orthorhombic ZrTiGe₂O₈ [Immm]; PET-OMAD-S (machine-learned potential) (remark: without LO-TO splitting); highest zone-center phonon: 798 cm-1
trigonal Hf₂Ti₂O [P3̄m1]; HSE06; volume: 16 Å³/atom
rhombohedral MgZnO₂ [R3̄m], uniaxially strained by +1.6% along [0001]; PBEsol; volume: 10 Å³/atom
Cu3In [I4/mmm]; HSE12; density of states within about 0.2 eV of the Fermi level: 0.212 states/eV per atom; mean Fermi velocity: 15.97 10⁵ m/s
Al2In2PAs3 [C2/m]; SOGGA; volume: 19 Å³/atom
tetragonal CsCo₂P₂ [I4/mmm], uniaxially strained by -1.6% along [001]; PET-OMat-S (machine-learned potential); lowest optical phonon at the zone centre (negative if imaginary): 70.97 cm⁻¹
hexagonal MgMoN₂ [P6₃/mmc], +3% biaxial strain in (0001), no Poisson relaxation; HSE06; theoretical smallest direct gap: 2.244 eV
monoclinic RuAsTe [P2₁/c], applied [100]–[010] shear of +3.6%; MACE-MPA-0 (machine-learned potential); energy relative to the unstrained cell: 8.798 meV/atom; shear stress: 3.836 GPa